Computed values

* SiO₂(101) (α-cristobalite, 4.9 single silanols/nm²), band of the scissor of NH2 bonded to Hf (one mode per cell) at the reacting site after the step O-HfBr3* + NH3 → O-HfBr2(NH2)* + HBr (earlier: HfBr4 binds at O-H and loses Br as HBr), 1.6 nm² cell: PBEsol (remark: not checked against measurements; another conformer than in r2SCAN+rVV10; the product may have lower forms; rough, from few k-points) infrared band strength per cell, summed over the two in-plane axes 52 km/mol